According to ωB97M-V//ωB97X-D3(BJ), the gas-phase dissociative electron attachment e⁻ + InMe2(OSiMe3) → InMe2 + OSiMe3⁻ (remark: not checked against measurements) has a thermochemical threshold energy at 0 K of 1.32 eV.

At the PBE0-D3(BJ)//ωB97X-D3(BJ) level, the gas-phase dissociative electron attachment e⁻ + CH2tBu → CH3C(CH)(CH3)2 + H⁻ (parent molecule: neopentyl radical) (remark: not checked against measurements; a ground state's spin is unsure) shows a thermochemical threshold energy at 0 K of 3.93 eV.

According to CCSD(T)//ωB97X-D3(BJ), the gas-phase dissociative ionization e⁻ + LaCl2(NHMe) → LaCl2⁺ + NHMe + 2 e⁻ (remark: not checked against measurements) has a thermochemical threshold energy at 0 K of 9.92 eV.

According to PBE0-D3(BJ)//ωB97X-D3(BJ), the gas-phase dissociative electron attachment e⁻ + Mo(MeCp)(CO)2(NO) → Mo(CO)2(NO) + MeCp⁻ (remark: not checked against measurements; the double hybrid and the other functionals disagree) has a thermochemical threshold energy at 0 K of 3.36 eV.